Calculated properties

crystal	symmetry	system	method	remark	result
Bi4As2S3	P-3m1	-	SOGGA	-	theoretical widest gap near the Fermi level 0.433 eV; theoretical gap between filled and empty levels 0.433 eV
Nb5Si3	Fmmm	substitutional Ir impurity at the Si site (10-fold site), substituted fraction x = 1/12	PBEsol	-	density of states within about 0.4 eV of the Fermi level 0.472 states/eV per atom
Rb2KRhF6(110) surface	Fm-3m	film thickness 12.6 Å	HSE06	-	mean distance to the nearest neighbour 2.202 Å; distance between the film's outermost nuclei 11.78 Å; shortest distance between two atoms 1.951 Å
CdZn7Se2Te6	Pmm2	neutral Zn vacancy (site 2 of 5), 32-atom cell, from the pure elements	r2SCAN+D3(BJ)	-	defect formation energy 2.53 eV
Mn2RuSn(110) surface	F-43m	film thickness 8.6 Å	PBEsol	doubtful	surface energy 1.87 J/m²
InAsF6(11-20) surface	R-3	film thickness 3.8 Å	PBEsol	-	surface energy 0.07 J/m²
Mg3Pb4Se7	C2/m	-	PBEsol	-	hole mass (harmonic mean over directions) 0.306 m_e; shear modulus (Hill average) 28.80 GPa; Young's modulus (Hill average) 73.13 GPa; Poisson's ratio (Hill average) 0.270; longitudinal speed of sound in a polycrystal 3.645 km/s
PtPd3Bi8	R-3	Cd substituting for Bi (next to 1 Bi and 3 Pd), 1 in 16	PBEsol	-	density of states within about 0.4 eV of the Fermi level 0.471 states/eV per atom
Rb4RhO5	I4	substitutional N impurity at the O site (site 1 of 2), substituted fraction x = 1/15	r²SCAN	-	net spin moment of the cell 6 μB; largest spin moment on one atom 1.250 μB
Fr5AuBr4(100) surface	I4/mmm	film thickness 5.2 Å	HSE06	-	theoretical smallest direct gap 3.753 eV
Mn4VPtC2	Immm	-	PBEsol	-	volume 9.9 Å³ per atom
Ti3Se2	I4/mmm	-	r²SCAN	-	density of states within about 0.2 eV of the Fermi level 0.417 states/eV per atom
Mg2VBr6	C2/m	two-dimensional structure, 1L	rev-vdW-DF2	doubtful: differences from other cells or methods may come from unequal k-meshes, smearings or other settings	mean electron mass 1.72 electron masses
Cs2RuO2Cl4	I4/mmm	-	HISS+SOC	-	theoretical smallest direct gap 4.026 eV
ordered Ga0.5Al0.5N	R3m	substitutional O impurity at the N site (next to 1 Al and 3 Ga), substituted fraction x = 1/16	r²SCAN	-	lattice constant a 3.144 Å; lattice constant c 30.84 Å; mean distance from the doped site to its 4 nearest neighbours 1.981 Å; change in volume per atom 0.903 %
rhombohedral As2Te3	-	substitutional Pb impurity at the Te site (3-fold site), substituted fraction x = 1/21	r2SCAN+D3(BJ)	doubtful	lattice constant c 29.71 Å